Simulation summary

quartz (silica) in P3221, Tc substitutional on Si (Tc_Si), net spin 3 μB at charge -2 and 4 μB at charge -3, in a metastable form at charge -2; DD-r2SCAN (remark: an unsure charge correction; such values missed their lab check); lattice relaxation energy in charge state -2, starting from the relaxed structure of charge state -3: 1.56 eV; Huang–Rhys S of the final charge state -2 after a vertical transition at the geometry of charge state -3: 52; 1D effective phonon energy ħΩ, charge -2, -2/-3 CCD: 25 meV; lattice relaxation energy in charge state -3, starting from the relaxed structure of charge state -2: 1.56 eV; Huang–Rhys S of the final charge state -3 after a vertical transition at the geometry of charge state -2: 55; 1D effective phonon energy ħΩ, charge -3, -2/-3 CCD: 23 meV
h-BN in P63/mmc, B on N's site next to O on N's site, at the measured lattice, charge 0, spin 1/2, about C1 symmetry, nucleus: B with 3 B at 1.55 to 1.58 Å, part of the defect and with the most spin; HSE06 hybrid DFT (remark: in a test radical the isotropic part was over 25% off the all-electron value); A(¹¹B) principal value (smallest in magnitude): 6.27 MHz; intermediate-magnitude principal value of the ¹¹B hyperfine tensor: 6.46 MHz; ¹¹B hyperfine tensor eigenvalue of largest magnitude: 79.3 MHz; core-polarization correction to the ¹¹B Fermi-contact hyperfine coupling: -29.0 MHz
fluorinated anatase TiO2(101), with 10.3 F per nm², reaction Ti* + 4 F* + 2 Ga(NMe2)3(g) → Ti vacancy + TiF2(NMe2)2(g) + 2 GaF(NMe2)2(g) at a top Ti atom (originally bonded to 4 O and 2 F), 1.16 nm² cell; ωB97M-V//r2SCAN+rVV10 (remark: r2SCAN+rVV10 missed its lab check on which materials etch); ΔE_rxn per atom removed (overall reaction): 3.97 eV
clean Co(0001) surface, Cl atom (bonded to 3 Co of the surface; one of 2 alike) of reacted SOCl2 (split into S (on Co), O (on Co) and 2 × Cl (on Co)), coverage 1.19 per nm²; r2SCAN+rVV10 (remark: other products may be lower); smallest r(Cl–Co) to a substrate atom: 2.31 Å; longest Cl–Co bond length to the surface: 2.36 Å; height relative to the topmost heavy atom of the surface before adsorption: 1.9 Å
copper (Cu) in Fm-3m, periodically ordered alloy containing 1 In_Cu per 16 Cu lattice sites, neutral Cu15In cell of symmetry Im-3m, in tension along [110], other stresses relaxed; r2SCAN meta-GGA (remark: not checked against measurements; earlier instabilities weren't tested); theoretical tensile strength, taken at the first true-stress peak: 4.11 GPa; engineering tensile strain at peak stress: 6.2 %; relative change in theoretical tensile strength σ_th vs. the pure host: -24.3 %
monoclinic ZrO2 in P21/c, La on Zr's site next to a vacancy of O, in its lowest form at each charge; DD-r2SCAN (remark: the supercell may bias an open shell's anisotropy; not checked against measurements); rate of change of formation energy with (001) in-plane biaxial tensile strain at charge 0: -136 meV/%; strain coefficient of the formation energy for uniaxial stress along [100], tension positive, charge state q = 0: -37 meV/%
Al3Hf in I4/mmm, isolated [001] nanowire with a diameter of 0.94 nm, made, D022 structure, 36 atoms per repeat, as Al27Hf9, 300 K, current along the wire; r2SCAN meta-GGA (remark: not checked against measurements; partly reconstructed from the ideal cut; a lower structure may have been missed; very sensitive to the Fermi level); conductance in the ballistic limit (Fermi energy shifted by -0.2 eV): 2.27 G₀; conductance in the ballistic limit (Fermi energy shifted by -0.1 eV): 2.22 G₀; conductance in the ballistic limit (Fermi energy shifted by +0.1 eV): 0.790 G₀; conductance in the ballistic limit (Fermi energy shifted by +0.2 eV): 1.51 G₀
the reactant complex of the gas-phase insertion Si(CH3)3(N(CH3)2) + GeH2 → CH3GeH2Si(CH3)2N(CH3)CH3, singlet; PW6B95-D3(BJ)//ωB97X-D3(BJ) (remark: not checked against measurements); enthalpy minus the summed enthalpies of the isolated reactants, all at 298 K: -111.1 kJ/mol
Al substituting for Mo at the coincidence interface of tetragonal MoSi2(110) with bilayer graphene, one solute atom per 0.71 nm², matched at 4:13 surface cells, rotated by 13.9°, graphene strained by 2.1% and 1.8%; RPBE+D4 (remark: the same calculation in r2SCAN missed its lab check; an idealized interface, with no sites tried inside the graphene); Rice-Wang strengthening energy per solute atom (positive = strengthening, negative = embrittling), solute remaining on the MoSi2 surface: -0.24 eV
molybdenum disilicide (MoSi2) in I4/mmm, vacancy-mediated Sb diffusion, on Si's site, paired with a vacancy of Si; r2SCAN meta-GGA; Bader charge on Sb in the most stable configuration: -0.09 e; magnetic moment of the antimony atom in the minimum-energy configuration: 0 μ_B; relaxation volume Ω_rel of the lowest-energy state: 6.1 Å3; closest Sb-Mo contact in the lowest-energy structure: 2.64 Å; closest Sb-Si contact in the lowest-energy structure: 2.78 Å
excess W atom dissolved in P-doped SiO2 glass with P:Si of 1:8, mean over cells' lowest sites; HSE06 on r2SCAN geometries (remark: not checked against measurements; the glass is a bond-switching model); charge-state transition level (+/0) referenced to the VBM: 2.78 eV
Si DB with three O nearest neighbours near the Si(001)/SiO2 interface (model #2), 2.6 Å into the amorphous SiO2 from interface 1, total charge 0, reaction: Si• + NH3 → Si-NH2 + H; HISS (remark: one path at one site in one model; the bonds that change differ from those named; the released atom ends up bonded, not free; only one step of a longer route, starting from an intermediate; not checked against measurements); E_TS − E_FS: 1.08 eV
V_O near the GeO2/Ge(001) interface, 1.9 Å into the amorphous GeO2 from interface 1, total charge 0, reaction: Ge-Ge + HF → Ge-F + H-Ge; r2SCAN + transition-state theory with a kT/h prefactor (remark: one path at one site in one model; an end point may not be fully relaxed; the products have a lower arrangement; not checked against measurements); log10(k_rev/s⁻¹) with zero-point energy correction at 125 °C: -2.5; log10(k_rev/s⁻¹) with zero-point energy correction at 400 °C: 4.0
an extra Ru atom in amorphous GeSe, charge +2, mean over cells' lowest sites; r2SCAN meta-GGA (remark: a learned potential made the glass); Q_B(Ru): 0.00 e; net spin magnetization: 0.0 μ_B
amorphous Ga-Zn mixed oxide with a molar Ga-to-Zn ratio of 1:5, O atom (bonded to 4 Zn; 2.69 Å from the defect) at an O vacancy with one H 2.1 Å away (charge -1; as H on metal; the missing O was bonded to 1 Ga and 2 Zn; the metals nearest to the vacant site are Ga at 1.4 Å, Zn at 1.7 Å, Zn at 1.7 Å, Zn at 2.9 Å and Ga at 3.2 Å); HSE06 on r2SCAN geometries (remark: such values missed their lab check; a learned potential made the glass; metals trap two of the electrons, and in HSE06 such forms are almost never as stable as charge +1; the sign means little, as η is near 1); ¹⁷O C_Q: -1.81 MHz
dissociation of adsorbed CHNH into CNH* and H* on Al-terminated NiAl(100); r2SCAN+rVV10//rev-vdW-DF2 (remark: the same calculation in rev-vdW-DF2 missed its lab check); forward activation barrier from the adsorbed reactant: 1.72 eV
rearranged form of amorphous Si3N4 with F and NH, one impact of a neutral 50 eV Ar atom, incident at 55° from the normal, on a line that passes 0.90 Å from H 0.7 Å above the top and 0.89 Å from N at the top, slab at 0 K; RPBE on r2SCAN geometries (remark: not checked against measurements; one trajectory, not a mean; a learned potential made the glass); energy of the relaxed post-impact slab and all outgoing species at rest, relative to the initial slab plus the isolated projectile: 5.95 eV
polar orthorhombic (Pca21) ZrO2 with Mg on 3.12% of the cation sites, compensating vacancies on 1.56% of the O sites and uncompensated vacancies on 3.12% of the O sites, stress-free, one quasi-random Zr31MgO61 cell, single domain, axis 1 the long one and 3 along the polarization as counted from fluorite; HSE06 hybrid DFT (remark: not checked against measurements); elastic stiffness constant C44: 74 GPa; elastic stiffness constant C55: 65 GPa; elastic stiffness constant C66: 103 GPa
HZO (HfZrO4) in Pc, Zn substitutional on Hf (Zn_Hf), polar orthorhombic phase, Hf and Zr in alternate (001) planes, charge -1, spin 1/2, about C1 symmetry, nucleus: O with 2 Hf at 2.02 to 2.22 Å and 1 Zr at 2.17 Å, 2.59 Å from the atom with the most spin; PBEsol on HSE06 geometries (remark: this charge is never the stable one); ¹⁷O Fermi contact term: -9.58 MHz; anisotropic ¹⁷O hyperfine coupling constant b (A∥ = a + 2b): -18.1 MHz; ¹⁷O C_Q: 1.69 MHz; atomic spin population (Voronoi partitioning): 0.115 electrons
cubic zinc-blende Zn0.67Mg0.33O with Ge substituted on 4.17% of the cation sites and 4.17% of the cation sites left vacant for charge compensation, stress-free, one quasi-random Zn28Mg16Ge2O48 cell; r2SCAN+rVV10; ECN of Zn: 3.9; average bond length of Zn: 1.961 Å; ECN of Mg: 3.9; average bond length of Mg: 1.956 Å; ECN of Ge: 4.0; average bond length of Ge: 1.773 Å
rhombohedral lanthanum aluminate in R-3c, O vacancy defect (v_O), net spin 1 μB at charge +1 and 0 μB at charge 0; HISS (remark: such values missed their lab check); lattice relaxation energy in charge state +1, starting from the relaxed structure of charge state 0: 1.13 eV; Huang–Rhys S of the final charge state +1 after a vertical transition at the geometry of charge state 0: 24; 1D effective phonon energy ħΩ, charge +1, +1/0 CCD: 41 meV; lattice relaxation energy in charge state 0, starting from the relaxed structure of charge state +1: 1.07 eV; Huang–Rhys S of the final charge state 0 after a vertical transition at the geometry of charge state +1: 23; 1D effective phonon energy ħΩ, charge 0, +1/0 CCD: 40 meV
ferroelectric orthorhombic hafnium oxide, La-Mg pair (La_Hf–Mg_Hf), charge 0, spin 1/2, about C1 symmetry, nucleus: Hf with 7 O at 2.05 to 2.22 Å, 2.17 Å from the atom with the most spin; PBEsol on HSE06 geometries (remark: the electron may be partly the host's own); atomic spin population (Voronoi partitioning): -0.010 electrons
interstitial O in amorphous In-Ga-Zn-O with an In:Ga:Zn atomic ratio of 10:1:1, at a site where it rests at charge 0 as a peroxide ion, with O bonded to In at 2.17 Å, In at 2.21 Å, and O bonded to In at 2.16 Å, In at 2.24 Å; r2SCAN meta-GGA (remark: a learned potential made the glass; not checked against measurements, and a related check on crystals missed; a single hole may be bound too weakly; one site in one model; includes a lasting rearrangement of the glass); effective correlation energy U: -0.77 eV
amorphous In-Ga-Zn oxide (In:Ga:Zn = 1:4:1), Ga atom (bonded to 4 O at 1.78 to 1.86 Å), defect-free, quenched sample 7; r2SCAN meta-GGA (remark: such values missed their lab check; a learned potential made the glass); NQCC C_Q for Ga-71: 20.7 MHz; quadrupole asymmetry parameter η: 0.41